Relaxed structures from a DFT study of these cases:
- an inhibitor layer of benzenethiol (bound by PhSH → C6H5S* + ½ H2) on bare W(110)
- a full inhibitor layer of benzenethiol (bound by PhSH → C6H5S* + ½ H2) on bare W(110)

They can include metastable forms and reference structures, such as a clean host or a free molecule. Learned potentials proposed many of the starting structures, and made any amorphous part.

A slab (C42H35S7W84), relaxed in r2SCAN+rVV10 with the first 42 atoms held:
168
Lattice="12.9382 0 0 -5.9863 11.47 0 0 0 27.5" pbc="T T F"
W 3.862 0.273 6
W 11.586 0.819 6
W 6.373 1.365 6
W 1.159 1.912 6
W 8.883 2.458 6
W 3.669 3.004 6
W -1.545 3.55 6
W 6.179 4.096 6
W 0.965 4.643 6
W 8.69 5.189 6
W 3.476 5.735 6
W -1.738 6.281 6
W 5.986 6.827 6
W 0.772 7.374 6
W 8.497 7.92 6
W 3.283 8.466 6
W -1.931 9.012 6
W 5.793 9.558 6
W 0.579 10.104 6
W -4.635 10.651 6
W 3.09 11.197 6
W 0 0 8.235
W 7.724 0.546 8.235
W 2.51 1.092 8.235
W 10.235 1.639 8.235
W 5.021 2.185 8.235
W -0.193 2.731 8.235
W 7.531 3.277 8.235
W 2.317 3.823 8.235
W 10.042 4.37 8.235
W 4.828 4.916 8.235
W -0.386 5.462 8.235
W 7.338 6.008 8.235
W 2.124 6.554 8.235
W -3.09 7.101 8.235
W 4.635 7.647 8.235
W -0.579 8.193 8.235
W 7.145 8.739 8.235
W 1.931 9.285 8.235
W -3.283 9.832 8.235
W 4.441 10.378 8.235
W -0.772 10.924 8.235
W 11.568 0.835 10.447
W 6.36 1.36 10.415
W 8.688 5.182 10.448
W 3.089 11.188 10.44
W 3.85 0.269 10.498
W 1.164 1.913 10.471
W 8.883 2.456 10.476
W 3.663 3.013 10.475
W -1.531 3.546 10.464
W 6.179 4.107 10.493
W 0.965 4.637 10.458
W 3.491 5.726 10.467
W -1.739 6.289 10.485
W 5.998 6.838 10.478
W 0.783 7.36 10.474
W 8.502 7.926 10.528
W 3.272 8.474 10.451
W -1.92 9.012 10.467
W 5.818 9.543 10.451
W 0.575 10.091 10.504
W -4.649 10.645 10.456
W 7.707 0.553 12.646
W 2.477 1.117 12.621
W 10.203 1.6 12.63
W 7.49 3.217 12.631
W 2.119 6.562 12.621
W -3.052 7.084 12.625
W 4.649 7.662 12.604
W 4.469 10.362 12.608
W 6.937 11.459 12.595
W 4.998 2.196 12.671
W -0.212 2.748 12.742
W 2.292 3.834 12.655
W 10.064 4.362 12.654
W 4.818 4.937 12.69
W 7.381 5.972 12.74
W 1.992 9.341 12.688
W -3.291 9.809 12.738
W -0.737 11.044 12.67
W -0.402 5.443 12.753
W -0.528 8.174 12.76
W 7.162 8.702 12.796
S 6.086 7.148 14.444
S -1.544 9.636 14.393
S 3.199 11.333 14.403
S 3.965 3.427 14.457
S 1.303 7.892 14.468
S -4.885 10.529 14.456
C 10.64 3.02 14.604
S 8.161 4.381 14.628
C -2.191 5.471 14.676
C 9.956 4.285 14.814
H 10.041 2.161 14.894
C -0.865 2.89 14.897
C -0.745 5.41 14.912
H -2.691 6.425 14.91
C -0.117 4.107 14.952
H 1.789 1.701 15.328
H 0.893 4.071 15.347
H -0.552 2.045 15.499
H -0.298 6.216 15.473
C 9.471 0.438 16.101
H 7.719 1.671 16.068
C 4.477 3.795 16.143
H 1.403 10.293 16.081
C -4.657 11.22 16.113
H 4.55 0.309 16.213
C 1.654 1.098 16.225
H 3.45 5.672 16.22
C 6.185 7.439 16.214
C 1.432 8.158 16.245
H 4.356 8.565 16.202
C -1.672 9.657 16.17
H 5.626 1.998 16.281
H 5.334 10.838 16.305
H -1.9 7.528 16.379
H 8.017 6.345 16.477
C 8.577 1.351 16.652
H 1.402 6.055 16.706
C 10.62 0.051 16.775
C 5.247 2.857 16.822
C 4.006 4.933 16.786
C 5.171 8.183 16.81
C 1.481 9.451 16.756
C -1.543 10.883 16.811
C -1.826 8.479 16.89
C 7.238 6.92 16.963
C 1.461 7.061 17.104
H 7.846 9.383 17.139
C -4.859 10.434 17.24
C 1.769 1.671 17.486
H 2.032 2.72 17.575
C 8.855 1.898 17.897
C 10.866 0.574 18.039
C 4.281 5.113 18.135
C 1.607 9.645 18.125
C 5.503 3.038 18.174
C 5.23 8.434 18.175
C -1.559 10.926 18.197
H 8.199 2.656 18.306
C 7.268 7.154 18.333
C -1.838 8.535 18.278
C 1.561 7.265 18.474
H 1.663 10.656 18.512
C -4.742 11.018 18.495
H 11.76 0.276 18.57
C 1.558 0.898 18.622
C 9.991 1.501 18.596
H 3.934 6.009 18.632
H 4.453 9.033 18.635
H 4.515 0.412 18.698
H 6.082 2.297 18.713
C 5.015 4.161 18.835
H -1.933 7.616 18.846
H 8.082 6.75 18.924
C 6.27 7.912 18.939
C -1.699 9.754 18.931
C 1.649 8.554 18.987
H 1.57 6.408 19.139
H -4.892 10.405 19.377
H 1.647 1.346 19.605
H 10.207 1.93 19.568
H 5.222 4.305 19.889
H 6.303 8.098 20.006
H -1.699 9.789 20.015
H 1.736 8.709 20.056

A slab (C12H10S2W84), relaxed in r2SCAN+rVV10 with the first 42 atoms held:
108
Lattice="12.9382 0 0 -5.9863 11.47 0 0 0 27.5" pbc="T T F"
W 3.862 0.273 6
W 11.586 0.819 6
W 6.373 1.365 6
W 1.159 1.912 6
W 8.883 2.458 6
W 3.669 3.004 6
W -1.545 3.55 6
W 6.179 4.096 6
W 0.965 4.643 6
W 8.69 5.189 6
W 3.476 5.735 6
W -1.738 6.281 6
W 5.986 6.827 6
W 0.772 7.374 6
W 8.497 7.92 6
W 3.283 8.466 6
W -1.931 9.012 6
W 5.793 9.558 6
W 0.579 10.104 6
W -4.635 10.651 6
W 3.09 11.197 6
W 0 0 8.235
W 7.724 0.546 8.235
W 2.51 1.092 8.235
W 10.235 1.639 8.235
W 5.021 2.185 8.235
W -0.193 2.731 8.235
W 7.531 3.277 8.235
W 2.317 3.823 8.235
W 10.042 4.37 8.235
W 4.828 4.916 8.235
W -0.386 5.462 8.235
W 7.338 6.008 8.235
W 2.124 6.554 8.235
W -3.09 7.101 8.235
W 4.635 7.647 8.235
W -0.579 8.193 8.235
W 7.145 8.739 8.235
W 1.931 9.285 8.235
W -3.283 9.832 8.235
W 4.441 10.378 8.235
W -0.772 10.924 8.235
W 0.773 7.375 10.445
W 3.859 0.253 10.474
W 11.582 0.819 10.483
W 6.364 1.361 10.469
W 1.162 1.921 10.49
W 8.885 2.453 10.483
W 3.679 3.003 10.472
W -1.553 3.536 10.459
W 6.192 4.091 10.458
W 0.955 4.654 10.479
W 8.696 5.196 10.49
W 3.474 5.729 10.46
W -1.723 6.277 10.479
W 5.97 6.815 10.474
W 8.491 7.928 10.472
W 3.274 8.454 10.492
W -1.935 9.007 10.46
W 5.793 9.548 10.469
W 0.573 10.092 10.492
W -4.645 10.659 10.458
W 3.086 11.191 10.474
W 7.718 0.525 12.646
W 5.017 2.17 12.615
W 7.525 3.228 12.617
W -0.391 5.453 12.591
W 7.134 8.729 12.615
W 1.942 9.303 12.644
W 4.425 10.362 12.646
W 6.911 11.442 12.617
W 2.475 1.066 12.665
W 10.223 1.619 12.658
W -0.252 2.706 12.694
W 2.307 3.836 12.682
W 10.047 4.306 12.694
W 4.862 4.909 12.72
W 7.331 5.964 12.665
W 2.12 6.574 12.713
W -3.074 7.097 12.682
W 4.66 7.662 12.651
W -0.559 8.198 12.713
W -3.305 9.859 12.72
W -0.77 10.953 12.651
S 1.463 2.393 14.525
S 8.976 5.681 14.525
C 3.905 6.35 14.612
C -1.583 9.676 14.612
C 2.422 3.925 14.837
C 3.871 3.881 14.768
C 1.736 5.192 14.826
C -3.048 7.24 14.837
C -1.607 7.218 14.826
C -3.757 8.504 14.768
C 4.631 5.101 14.888
C 2.459 6.434 14.888
H 4.463 7.261 14.906
C -0.841 8.434 14.888
C -3.027 9.742 14.887
H -1.034 10.593 14.906
H 4.344 2.944 15.079
H 0.693 5.168 15.137
H -1.146 6.282 15.137
H 8.132 8.49 15.079
H 5.543 5.116 15.468
H 2.079 7.247 15.493
H 0.057 8.472 15.493
H -3.435 10.558 15.469
